DFT results

- amorphous Ga2O3, O atom (neighbours Ga at 1.79 Å (which has 4 O), Ga at 1.88 Å (5 O), Ga at 1.99 Å (5 O); 1.44 Å from the defect) at an O vacancy (charge +2; the missing O was bonded to 3 Ga; nearest metals Ga at 1.6 Å, Ga at 2.1 Å, Ga at 2.2 Å, Ga at 3.1 Å and Ga at 3.3 Å): LAK ΔSCF on r2SCAN geometries (remark: not checked against measurements; a learned potential made the glass; includes a lasting rearrangement of the glass; without the cell's charged background, about 0.2 eV higher per unit of positive charge) core-level O 1s binding-energy shift (relative to its element's mean in the defect-free film) 0.28 eV
- amorphous InGaZnO4, O atom (neighbours Ga at 1.83 Å (which has 4 O), Zn at 1.93 Å (4 O), Zn at 1.98 Å (5 O); 3.64 Å from the defect) at an O vacancy with one H 4.0 Å away (charge -1; as H on metal; the missing O was bonded to 1 In, 1 Ga and 1 Zn; the metals nearest to the vacant site are Ga at 1.4 Å, In at 1.7 Å, Zn at 2.2 Å, Zn at 3.3 Å and In at 3.5 Å): LAK ΔSCF on r2SCAN geometries (remark: not checked against measurements; a learned potential made the glass; metals trap two of the electrons, and in HSE06 such forms are almost never as stable as charge +1; without the cell's charged background, about 0.2 eV higher per unit of positive charge) core-level O 1s binding-energy shift (relative to its element's mean in the defect-free film) -0.23 eV
- unfunctionalized (0001) face of hexagonal La2O3, O atom (in OH; bonded to H, and to 3 La of the surface; donating an H bond to O) of reacted H2O2 (split into 2 × OH (on La)), coverage 0.83 per nm²: PBEsol ΔSCF on r2SCAN+rVV10 geometries (remark: not checked against measurements; other products may be lower; a little less sure, as it converged slowly) core-level O 1s binding-energy shift (relative to O bonded to H and O in gaseous H2O2) -5.75 eV
- α-aluminium oxide, defect pair of aluminum-site lanthanum and an aluminum monovacancy, charge -3, atom: O with 2 Al at 1.72 to 1.80 Å and 1 La at 2.06 Å, 2.0 Å from the defect: r2SCAN ΔSCF (remark: such values missed their lab check) core-level O 1s binding-energy shift (relative to the perfect crystal) -2.61 eV, initial-state part of the O 1s shift (relative to the perfect crystal) -2.50 eV, final-state (screening) part of the O 1s shift (relative to the perfect crystal) -0.11 eV
- bare (110)-oriented copper surface, O atom (in CO; bonded to C) of the adsorbed product of the step CoCp(CO)2 → Co(C5H5)(CO)* + CO*, coverage 0.93 per nm²: PBEsol ΔSCF on r2SCAN+rVV10 geometries (remark: not checked against measurements; the product may have lower forms) core-level O 1s binding-energy shift (relative to O bonded to C in gaseous CoCp(CO)2, after adding the adsorbate-free surface's work function) -1.62 eV